First-principles data

ordered Mg₀.₅Zn₀.₅Sc (P4mm)
functional: PBEsol
second-order elastic constant C13: 44.98 GPa
second-order elastic constant C33: 96.03 GPa
second-order elastic constant C44: 58.30 GPa
Drude plasma energy ħω_p averaged over directions: 3.740 eV
ωp (basal plane): 4.182 eV
Drude ħω_p (c-axis component): 2.642 eV

magnesium cadmium zinc selenide (Mg₃CdZn₂Se₆) (P3m1)
functional: PBEsol
second-order elastic constant C13: 36.45 GPa
second-order elastic constant C33: 90.33 GPa
second-order elastic constant C44: 14.58 GPa
Poisson's ratio (Hill): 0.351
polycrystalline longitudinal elastic wave velocity vl: 4.178 km s⁻¹
transverse elastic wave velocity in the polycrystal: 2.004 km s⁻¹

FrYO2 (P63/mmc)
functional: HSE06
second-order elastic constant C13: 29.64 GPa
second-order elastic constant C33: 148.5 GPa
second-order elastic constant C44: 19.85 GPa
Poisson's ratio (Hill): 0.287
polycrystalline longitudinal elastic wave velocity vl: 4.316 km s⁻¹
transverse elastic wave velocity in the polycrystal: 2.358 km s⁻¹

Ba₃Mg₃AsP₂H₃ (R3)
functional: PBEsol
second-order elastic constant C13: 25.87 GPa
second-order elastic constant C33: 36.23 GPa
second-order elastic constant C44: 38.42 GPa
Poisson's ratio (Hill): 0.219
polycrystalline longitudinal elastic wave velocity vl: 4.392 km s⁻¹
transverse elastic wave velocity in the polycrystal: 2.635 km s⁻¹

GaB4P4Sb (I-4)
functional: PBEsol
second-order elastic constant C13: 78.76 GPa
second-order elastic constant C33: 250.3 GPa
second-order elastic constant C44: 133.9 GPa
Poisson's ratio (Hill): 0.175
Vickers hardness HV from an empirical formula: 16.82 GPa
polycrystalline longitudinal elastic wave velocity vl: 8.185 km s⁻¹

Mg-Rh-In compound MgRh₂In (P4/mmm)
functional: PBEsol
second-order elastic constant C13: 118.2 GPa
second-order elastic constant C33: 235.9 GPa
second-order elastic constant C44: 99.24 GPa
Drude plasma energy ħω_p averaged over directions: 5.341 eV
ωp (basal plane): 5.325 eV
Drude ħω_p (c-axis component): 5.374 eV

Ir-Pd compound IrPd (P6̄m2)
functional: r2SCAN
second-order elastic constant C13: 198.3 GPa
second-order elastic constant C33: 392.9 GPa
second-order elastic constant C44: 48.75 GPa
Poisson's ratio (Hill): 0.371
polycrystalline longitudinal elastic wave velocity vl: 4.734 km s⁻¹
transverse elastic wave velocity in the polycrystal: 2.142 km s⁻¹

SrIn2Se4 (I422)
functional: BEEF-vdW
second-order elastic constant C13: 12.32 GPa
second-order elastic constant C33: 75.40 GPa
second-order elastic constant C44: 13.28 GPa
Poisson's ratio (Hill): 0.268
polycrystalline longitudinal elastic wave velocity vl: 3.009 km s⁻¹
transverse elastic wave velocity in the polycrystal: 1.693 km s⁻¹

Ta-Nb-Pd compound Ta₂NbPd (P4/mmm)
functional: PBEsol
second-order elastic constant C13: 184.1 GPa
second-order elastic constant C33: 269.1 GPa
second-order elastic constant C44: 79.94 GPa
Poisson's ratio (Hill): 0.349
polycrystalline longitudinal elastic wave velocity vl: 4.715 km s⁻¹
transverse elastic wave velocity in the polycrystal: 2.272 km s⁻¹

AgZn2AlS4 (I-42m)
functional: PBEsol
second-order elastic constant C13: 65.99 GPa
second-order elastic constant C33: 99.55 GPa
second-order elastic constant C44: 38.24 GPa
Poisson's ratio (Hill): 0.338
polycrystalline longitudinal elastic wave velocity vl: 5.288 km s⁻¹
transverse elastic wave velocity in the polycrystal: 2.616 km s⁻¹

LaIrCu (P-6m2)
functional: PBEsol
second-order elastic constant C13: 74.15 GPa
second-order elastic constant C33: 121.1 GPa
second-order elastic constant C44: 29.47 GPa
Drude plasma energy ħω_p averaged over directions: 3.453 eV
ωp (basal plane): 3.660 eV
Drude ħω_p (c-axis component): 2.994 eV

cesium magnesium antimonide (CsMgSb) (P4/nmm)
functional: LDA
second-order elastic constant C13: 15.33 GPa
second-order elastic constant C33: 36.68 GPa
second-order elastic constant C44: 8.60 GPa
Poisson's ratio (Hill): 0.260
polycrystalline longitudinal elastic wave velocity vl: 3.090 km s⁻¹
transverse elastic wave velocity in the polycrystal: 1.761 km s⁻¹

Ta-Pt compound TaPt (P4/mmm)
functional: HISS
second-order elastic constant C13: 170.9 GPa
second-order elastic constant C33: 523.0 GPa
second-order elastic constant C44: 176.9 GPa
Poisson's ratio (Hill): 0.281
polycrystalline longitudinal elastic wave velocity vl: 4.918 km s⁻¹
transverse elastic wave velocity in the polycrystal: 2.716 km s⁻¹

Na₂PbSe₂O₈ (R3̄m)
functional: PBEsol
second-order elastic constant C13: 30.44 GPa
second-order elastic constant C33: 85.37 GPa
second-order elastic constant C44: 1.56 GPa
Poisson's ratio (Hill): 0.423

magnesium zirconium nitride (MgZr₂N) (R3m)
functional: PBEsol
second-order elastic constant C13: 60.68 GPa
second-order elastic constant C33: 168.7 GPa
second-order elastic constant C44: 38.80 GPa
Drude plasma energy ħω_p averaged over directions: 3.721 eV
ωp (basal plane): 3.888 eV
Drude ħω_p (c-axis component): 3.362 eV

TaPtAl (I4mm)
functional: PBEsol
second-order elastic constant C13: 161.3 GPa
second-order elastic constant C33: 301.5 GPa
second-order elastic constant C44: 140.9 GPa
Drude plasma energy ħω_p averaged over directions: 3.581 eV
ωp (basal plane): 3.621 eV
Drude ħω_p (c-axis component): 3.498 eV